First-principles data

We ran PBE+U on rhombohedral Sr<sub>6</sub>Cr<sub>2</sub>Rh<sub>3</sub>O<sub>15</sub> (space group R32) and found that its net magnetization is 0.12 μB per atom.

When rhombohedral CoNi<sub>2</sub>Al (space group R-3m) (on the lattice of CoCu2Al) is calculated with PBEsol, the net magnetization is 0.58 μB per atom.

We ran LDA on monoclinic FeCo<sub>2</sub>Ni<sub>3</sub> (space group C2/m) (at 10 GPa) and found that its net magnetization is 1.24 μB per atom.

When monoclinic LiCoF<sub>4</sub> (space group P2<sub>1</sub>/c) (-1% uniaxial strain along [100]) is calculated with RPBE (remark: not the ground state), the net magnetization is 0.67 μB per atom.